transition-state theory on r2SCAN+rVV10 predicts that the reaction [C5H9O2]* + Ru(tmm)(CO)3 → [C5H9O2]Ru(tmm)(CO)2* + CO (Ru(tmm)(CO)3 = tricarbonyl(trimethylenemethane)ruthenium) at a full inhibitor layer of pivalic acid (bound by tBuCOOH → C5H9O2* + ½ H2; 3.9 per nm²), less one molecule per cell, on clean TiN(100) (1.78 nm² cell, gas at 10 Pa) (remark: not checked against measurements; from a constrained structure, not a true saddle; with estimated vibrations) has a log10 of the attempt frequency for reaction from the adsorbed state in s⁻¹ at 250 °C of 11.3 and a lg(k/s⁻¹) for the reaction starting from the adsorbed state, 250 °C of -42.4.
rev-vdW-DF2 gives Ir(CO)/IrAl(110) with mixed Al/Ir termination (remark: this method missed its lab check) an energy of formation from Ir(s), CH$_{4}$(g), H$_{2}$O(g) and H$_{2}$(g) of 2.11 eV.
PBEsol ΔSCF on r2SCAN+rVV10 geometries predicts that a Si atom (in ClSi; bonded to Cl, and to O and 2 Ir of the surface) of reacted SiH3Cl (split into ClSi (on Ir and O), 2 × H (on Ir) and OH (with O from the slab, with no bond to the surface)) on Ir(111) with a quarter monolayer of O adsorbed at fcc hollows in a (2×2) pattern (coverage 0.98 per nm²) (remark: not checked against measurements; other products may be lower) has a Si 2p3/2 XPS chemical shift vs. Si bonded to 3 H and Cl in the free SiH$_{3}$Cl molecule, corrected by adding the work function of the surface without the adsorbate of -1.33 eV.
ωB97M-V//ωB97X-D3(BJ) predicts that gaseous GeCl3(Me-amd) (name: trichloro(N,N'-dimethylacetamidinato)germane) has a N 2p character of the vertically ionized orbital of 83 %, a H 1s character of the vertically ionized orbital of 11 % and a root-mean-square radius of the orbital emptied on vertical ionisation of 1.8 angstrom.
PBEsol ΔSCF on r2SCAN+rVV10 geometries predicts that an O atom (in C2F3O2; bonded to C, and to Si of the surface) of the adsorbed product of the step OH* + CF3COOH → O2CCF3* + H2O on amorphous SiO$_{2}$ with 4.1 OH groups/nm² (coverage 0.69 per nm²) (remark: its lab check passed, but had no case like this; one small patch, and a learned potential made the glass; the surface is metastable, as it has a lower form; the product may have lower forms) has an O 1s core-electron binding energy (CEBE) from the adsorbate-free substrate's vacuum level on a scale anchored to one measured line of 539.75 eV and a ΔE$_{B}$(O 1s) relative to the substrate line of 1.59 eV.
transition-state theory on rev-vdW-DF2//r2SCAN+rVV10 gives trimethylaluminium adsorbed on a full inhibitor layer of bis(dimethylamino)dimethylsilane (bound by SiMe2(NMe2)2 + H* → SiC4H12N* + C2H7N; 1.8 per nm²), less one molecule per cell, on amorphous Al$_{2}$O$_{3}$ with 7.2 OH/nm² (1.11 nm² cell, gas at 10 Pa) (remark: not checked against measurements; one patch of a glass that a learned potential made; the slab has a lower form; with estimated vibrations) a log10 of the fractional coverage of physisorbed or chemisorbed intact molecules in equilibrium with the gas at 250 °C, not counting reactions of -0.5.
ωB97X-D3(BJ) predicts that the transition state of the gas-phase reaction CoCp2 + Si(NH2)4 → Co(NHSi(NH2)3)Cp + CpH (doublet path; second reactant: a molecular model of an amino group; surface modeled: silicon nitride) (remark: another of the model's groups binds in the highest saddle, which may lie too low) has an incipient H–C bond distance of 1.35 angstrom and a Mayer bond order of the forming H-C bond of 0.58.
HSE06 predicts that W at the S site of a free-standing 2H-phase Janus WSSe monolayer (remark: such values missed their lab check) has a charge-state transition level (0/-) referenced to the VBM of 1.83 eV, a charge-state transition level (0/-) under the CBM of 0.41 eV and a CTL (0/-1) w.r.t. vacuum of -3.99 eV.